compound  space group  case  method  remark  result
free pair of neutral copper and lanthanum atoms  -  unrestricted formalism, lowest electronic state obtained  scalar-relativistic r2SCAN  spin-contaminated, so the true ground state's may differ  net number of unpaired electrons at 0.3 Å 0.00; net number of unpaired electrons at 0.35 Å 0.00; net number of unpaired electrons at 0.4 Å 0.00
gas-phase electron-impact dissociative ionization Bi(NH$_2$)$_2$ + e⁻ → NH$_2$⁺ + Bi(NH$_2$) + 2e⁻  -  -  B2GP-PLYP-D3(BJ)//ωB97X-D3(BJ)  not checked against measurements  minimum energy thermochemically required for the reaction at 0 K 13.02 eV
fcc Cu(001)/O/fcc Cu(001) junction with 3.5 O atoms per nm²  -  bottom-to-top order, close-packed directions parallel  DFT-r2SCAN  an idealized interface  Bader charge of interlayer O, averaged over atoms -1.10 e; shortest O-Cu contact 1.94 Å
vanadium tetrachloride  P2$_1$/c  -  RPBE//rev-vdW-DF2  open d shells are described poorly without a U; only collinear orders in a small cell were searched  total magnetization per formula unit 1 μ_B; maximum local magnetic moment 0.96 μ_B
2×1-reconstructed Si(001) with rebonded SB steps, otherwise H-terminated  -  reaction SiH2Cl2(g) → SiHCl2* + H* (dissociative adsorption; SiHCl2 goes to the Ge atom and H to the Si atom) at two neighbouring rebonded atoms at a step's foot (bare Si and bare Ge), 4.73 nm² surface cell  r2SCAN+rVV10  -  bond distance of the new Si-Ge bond in the product state 2.37 Å; bond distance of the new H-Si bond in the product state 1.49 Å
the reaction TaNF2* + H* → TaNF* + HF* on N-terminated ε-TaN(10-11)  -  -  harmonic transition-state theory on optB88-vdW//rev-vdW-DF2  the same calculation in rev-vdW-DF2 missed its lab check on barriers; the saddle is only one stage's, and another may be higher; freeing the products takes more than this barrier; DFT didn't follow the whole path; a reactant or product has no intact minimum  log10 of the forward rate constant in s⁻¹ at 200 °C, per site at unit coverages -19.7; log10 of the forward rate constant in s⁻¹ at 300 °C, per site at unit coverages -13.6; log10 of the forward rate constant in s⁻¹ at 400 °C, per site at unit coverages -9.4
amorphous InGaZnO4 (cooled at 270 K/ps)  -  In atom (bonded to 5 O; to 4 O without the defect; 2.67 Å from the defect) at interstitial H (charge +1; as a hydroxyl; nearest metals Zn at 2.6 Å, In at 2.6 Å, In at 2.7 Å, Ga at 3.4 Å and Ga at 3.4 Å)  HSE06 on r2SCAN geometries  such values missed their lab check, which had only other elements; a learned potential made the glass  C_Q (e²qQ/h) of ¹¹⁵In -320 MHz
gaseous RhCp(CO)(PMe3)⁺  -  doublet, cation of: carbonyl(cyclopentadienyl)(trimethylphosphine)rhodium  ωB97X-D3(BJ)  -  ZPE 5.716 eV
a free-standing (101) film of 6 cation layers cut from tetragonal (P42/nmc) HfO2  -  indexed on a 3.6 × 3.6 × 5.2 Å cell, 1×2 cell, bare, doped with 2 Y for Hf and 1 O vacancy per 89 Å² cell, dopants in the outermost cation layer  one-shot HSE06 on r2SCAN+rVV10 orbitals and geometries  not checked against measurements; the doped film is only metastable  E$_{sol}$ (from bixbyite Y$_2$O$_3$, releasing m-HfO$_2$) -1.116 eV per Y
the reaction SiCl3N(CH3)2* → SiCl2N(CH3)2* + Cl* on Si-terminated C54-TiSi2(111)  -  -  RPBE//rev-vdW-DF2  the reactant is unbound in this method, so this means little  E$_a$ from the adsorbed reactant 1.02 eV
Si4O5N2 on Si(001)  -  N atom (bonded to 1 H at 1.03 Å and 3 Si at 1.78 to 1.84 Å; bonded to the added H; 4.0 Å into the amorphous Si4O5N2 from the interface) at interstitial H (charge +1; 4.9 Å into the amorphous Si4O5N2 from the interface) in a stack  PBEsol ΔSCF on HSE06 geometries  atoms' shifts narrowly missed their lab check; one small model of the interface  defect-induced shift in the N 1s binding energy of the same atom 3.04 eV; N 1s ΔBE, initial-state part (with defect minus without, same atom) 2.93 eV; final-state term of ΔE$_B$(N 1s) relative to the same atom in the defect-free model 0.11 eV
gas-phase reaction MoCl6 + NH3 → MoCl5(NH2) + HCl  -  -  r2SCAN-D4//PBE0-D3(BJ)  not checked against measurements; the barrier from the reactants' complex may be much higher  ΔH^‡ at 298 K for one step, referenced to isolated reactants 48.2 kJ/mol
free pair of neutral xenon and lanthanum atoms  -  most stable electronic state found, plus sign indicates excess positive charge on the La side  scalar-relativistic r2SCAN  -  μ(R = 1.4 Å) 0.82 D; μ(R = 1.5 Å) -0.27 D; μ(R = 1.6 Å) -0.03 D; μ(R = 1.8 Å) 0.77 D; μ(R = 2 Å) 0.83 D; μ(R = 2.2 Å) 0.33 D
[SiF$_3$(OH)$_3$]²⁻ dissolved in water  -  singlet octahedral complex  B3LYP-D4/C-PCM with 12 explicit outer waters  -  average first-shell Si–F distance 1.735 Å; average Si–O distance to the hydroxo ligands 1.776 Å; number of H-bonds donated by the solute to the outer waters 2; number of hydrogen bonds donated to the solute by outer-shell water molecules 9
perovskite-phase SrTiO$_3$ with La occupying 1 of the Sr sites and Al occupying 1 of the Ti sites in 4 formula units  -  (001) thin film with -3% in-plane biaxial strain, most stable arrangement tested, P2 phase, a ≤ b in pseudocubic notation  r2SCAN+rVV10  not checked against measurements; for one orientation of the dopants; omits the quantum motion that keeps real SrTiO3 non-polar; includes local shifts around the defects  site-averaged Ti polar displacement δ$_a$ 0.000 Å; mean Ti polar displacement along the b axis 0.000 Å; mean Ti polar displacement along the c axis 0.014 Å; P$_{ion}$ (formal charges) 0.5 μC cm⁻²
zinc-blende indium phosphide  -  Cu$_{\mathrm{In}}$ defect, charge-state-specific ground-state geometry  DFT-r2SCAN  -  relaxation volume for q = -1, E$_F$ at the VBM -18.6 Å^3; relaxation volume (charge state -1, electron reservoir at the CBM) -32.3 Å^3; (dE_f/dε_∥)_min over orientations, (001) biaxial strain, tension positive, q = -1, E$_F$ = E$_{VBM}$ 18 meV/%; biaxial strain coefficient of the defect formation energy ((001) plane, tensile positive), highest value over all orientations, charge state -1, Fermi energy at the valence-band edge 99 meV/%; lowest slope of formation energy vs. tensile strain among defect orientations, uniaxial stress along [110], charge -1, Fermi level at the valence band maximum 9 meV/%; strain coefficient of the formation energy (tension positive) for uniaxial loading along [110] with free lateral relaxation, most positive over orientations, charge -1, Fermi level at E$_V$ 49 meV/%